Simulation summary

Within r2SCAN+rVV10, wurtzite AlN with Ca on 16.7% of the cation sites and Hf on 16.7% of the cation sites ((0001) film at +3% biaxial strain, one quasi-random Al32Ca8Hf8N48 cell, single domain) (remark: this method missed its lab check) is found to have a piezoelectric charge constant d33,f of a clamped film, perpendicular to the film plane of 14.79 pm/V. wurtzite-structure AlN containing 8.33 at.% zinc and 8.33 at.% hafnium relative to total cations ((0001) film, -2% biaxial strain, one Al40Zn4Hf4N48 SQS, single-domain) was studied in r2SCAN+rVV10 (remark: this method missed its lab check), where its piezoelectric charge constant d33,f of a clamped film, perpendicular to the film plane equals 3.72 pm/V. polar orthorhombic (Pca21) Hf0.5Zr0.5O2 with Al on 6.25% of the cation sites and Ta on 6.25% of the cation sites ((001) film at -2% biaxial strain, one quasi-random Hf14Zr14Al2Ta2O64 cell, single domain, axis 1 the long one and 3 along the polarization as counted from fluorite) was studied in r2SCAN+rVV10 (remark: not checked against measurements), where its piezoelectric charge constant d33,f of a clamped film, perpendicular to the film plane equals -2.14 pm/V. Within GGA-PBEsol, vacancy-compensated Y-doped Pca2₁ ZrO2, Y on 6.25% of cation sites and vacancies on 1.56% of O sites (film orientation (001), biaxial strain -2%, alloy model: one Zr30Y2O63 SQS, domain state: single, tensor axes: 1 = long axis, 3 = P direction from the fluorite reference) (remark: not checked against measurements; functionals disagree widely) is found to have a piezoelectric charge constant d33,f of a clamped film, perpendicular to the film plane of -2.12 pm/V. wurtzite-structure AlN containing 33.3 at.% calcium and 16.7 at.% tantalum relative to total cations (stress-free, Al24Ca16Ta8N48 SQS supercell, one configuration, monodomain) was studied in GGA-PBEsol (remark: the same calculation in r2SCAN+rVV10 missed its lab check; functionals disagree widely), where its effective piezoelectric coefficient d33,f of a clamped film along c equals 19.10 pm/V. Within GGA-PBEsol, wurtzite AlN with Sc on 41.7% of the cation sites ((0001) film at -3% biaxial strain, one quasi-random Al28Sc20N48 cell, single domain) (remark: not checked against measurements) is found to have a piezoelectric charge constant d33,f of a clamped film, perpendicular to the film plane of 7.61 pm/V. Within GGA-PBEsol, wurtzite GaN containing 8.33 at.% lutetium relative to total cations ((0001) film, +3% biaxial strain, one Ga44Lu4N48 SQS, single-domain) (remark: the same calculation in r2SCAN+rVV10 missed its lab check) is found to have a piezoelectric charge constant d33,f of a clamped film, perpendicular to the film plane of 5.62 pm/V. Within r2SCAN+rVV10, vacancy-compensated La-doped Pca2₁ HfO2, La on 6.25% of cation sites and vacancies on 1.56% of O sites (film orientation (001), biaxial strain -3%, alloy model: one Hf30La2O63 SQS, domain state: single, tensor axes: 1 = long axis, 3 = P direction from the fluorite reference) (remark: not checked against measurements; functionals disagree widely) is found to have a piezoelectric charge constant d33,f of a clamped film, perpendicular to the film plane of -0.72 pm/V. Within DFT-LDA, the polar o-phase of HfO2 (Pca2₁) ((111) thin film under -2% epitaxial strain, equal biaxial, single-domain, Cartesian 1 along the longest lattice vector, 3 along +P with fluorite as the zero of polarization) (remark: not checked against measurements) is found to have a piezoelectric charge constant d33,f of a clamped film, perpendicular to the film plane of -2.19 pm/V. Within r2SCAN meta-GGA, vacancy-compensated Sc-doped Pca2₁ HfO2, Sc on 6.25% of cation sites and vacancies on 1.56% of O sites (film orientation (111), biaxial strain +1%, alloy model: one Hf30Sc2O63 SQS, domain state: single, tensor axes: 1 = long axis, 3 = P direction from the fluorite reference) (remark: not checked against measurements) is found to have a piezoelectric charge constant d33,f of a clamped film, perpendicular to the film plane of -0.94 pm/V. Within GGA-PBEsol, vacancy-compensated Be-doped Pca2₁ ZrO2, Be on 3.12% of cation sites and vacancies on 1.56% of O sites (fully relaxed, one Zr31BeO63 special quasirandom structure (SQS), single-domain, x_1 along the long axis and x_3 along P, with P referenced to fluorite) (remark: not checked against measurements) is found to have an effective piezoelectric coefficient d33,f of a clamped film along c of -12.20 pm/V. Within DFT-LDA, wurtzite-structure AlN containing 16.7 at.% zinc and 16.7 at.% hafnium relative to total cations ((0001) film, -3% biaxial strain, one Al32Zn8Hf8N48 SQS, single-domain) (remark: the same calculation in r2SCAN+rVV10 missed its lab check) is found to have a piezoelectric charge constant d33,f of a clamped film, perpendicular to the film plane of 4.79 pm/V. Within GGA-PBEsol, vacancy-compensated Sr-doped Pca2₁ HfO2, Sr on 6.25% of cation sites and vacancies on 3.12% of O sites (film orientation (001), biaxial strain 0%, alloy model: one Hf30Sr2O62 SQS, domain state: single, tensor axes: 1 = long axis, 3 = P direction from the fluorite reference) (remark: not checked against measurements) is found to have a piezoelectric charge constant d33,f of a clamped film, perpendicular to the film plane of -3.75 pm/V. Within r2SCAN meta-GGA, polar orthorhombic (Pca21) ZrO2 with Gd on 12.5% of the cation sites and compensating vacancies on 3.12% of the O sites ((001) film at 0% biaxial strain, one quasi-random Zr28Gd4O62 cell, single domain, axis 1 the long one and 3 along the polarization as counted from fluorite) (remark: not checked against measurements; a more distorted form of the stress-free polar phase is lower) is found to have a piezoelectric charge constant d33,f of a clamped film, perpendicular to the film plane of -2.45 pm/V. wurtzite AlN containing 16.7 at.% lanthanum relative to total cations ((0001) film, -2% biaxial strain, one Al40La8N48 SQS, single-domain) was studied in GGA-PBEsol (remark: the same calculation in r2SCAN+rVV10 missed its lab check), where its piezoelectric charge constant d33,f of a clamped film, perpendicular to the film plane equals 3.25 pm/V. wurtzite ZnO containing 66.7 at.% magnesium relative to total cations ((0001) film, -2% biaxial strain, one Mg32Zn16O48 SQS, single-domain) was studied in GGA-PBEsol (remark: the same calculation in r2SCAN+rVV10 missed its lab check), where its piezoelectric charge constant d33,f of a clamped film, perpendicular to the film plane equals 6.11 pm/V.